Calculated properties

| Formula | System | Functional | Remark | Initial-state Ga 1s core-level binding energy shift relative to the Ga average in the defect-free film [eV] | Ga 1s BE shift (initial state only, same atom, defective minus pristine) [eV] |
|---|---|---|---|---|---|
| low-density amorphous InGaZnO₄ (5.53 g/cm³) | Ga atom (bonded to 4 O; 3.28 Å from the defect) at interstitial H (charge -1; as H on metal; nearest metals Zn at 1.6 Å, Zn at 1.7 Å, In at 2.3 Å, Ga at 3.3 Å and Zn at 3.5 Å) | DFT-r2SCAN | not checked against measurements; a learned potential made the glass; usually not the lowest form at this charge; without the cell's charged background, about 0.2 eV higher per unit of positive charge; with the core hole its sign may differ | 0.25 | -0.10 |